[r²SCAN] CuInHfS3 (space group No. 63): bulk elastic modulus = 43 GPa
[r²SCAN] Sr2CaAu4Al3 (space group No. 115): heat of formation = -0.67 eV per atom
[r²SCAN] hexagonal Li3P: 11 component of the elastic stiffness tensor in Voigt notation = 104 GPa, 12 component of the elastic stiffness tensor in Voigt notation = 21.5 GPa, 13 component of the elastic stiffness tensor in Voigt notation = 3.5 GPa, 33 component of the elastic stiffness tensor in Voigt notation = 108 GPa, 44 component of the elastic stiffness tensor in Voigt notation = 26.0 GPa
[r²SCAN] Ag5Ga4 (space group No. 71): reflectivity for light of wavelength 450 nm = 77 %, reflectivity for light of wavelength 550 nm = 80 %, reflectivity for light of wavelength 633 nm = 82 %, reflectivity for light of wavelength 650 nm = 82 %
[r²SCAN] Co2ZnB (space group C2/m): V_zz(Zn) = -3.72 ×10²¹ V/m², asymmetry parameter of the electric field gradient at Zn = 0.19, magnitude of the Zn quadrupole coupling constant = 11.0 MHz, highest pure quadrupole resonance frequency of zinc = 3.27 MHz, V_zz(B) = 0.37 ×10²¹ V/m², asymmetry parameter of the electric field gradient at B = 0.13
[r²SCAN] MgCoGe (space group No. 62): Fermi-level DOS projected onto Co 3d orbitals (per eV per Co atom) = 0.70, Fermi-level DOS projected onto Ge 4s orbitals (per eV per Ge atom) = 0.023, Fermi-level DOS projected onto Ge 4p orbitals (per eV per Ge atom) = 0.26
[r²SCAN] Sc6ZnGa5 (space group No. 65): reflectivity for light of wavelength 450 nm = 54 %, reflectivity for light of wavelength 550 nm = 58 %, reflectivity for light of wavelength 633 nm = 59 %, reflectivity for light of wavelength 650 nm = 59 %
[r²SCAN+rVV10] C7H5AlCl2O2 (space group No. 2): B/G ratio = 3.16, longitudinal speed of sound = 3.07 km s⁻¹, S-wave velocity V_S = 1.45 km s⁻¹, mean sound speed = 1.63 km s⁻¹, θ_D = 207 K, theoretical minimum κ_L = 0.60 W/m-K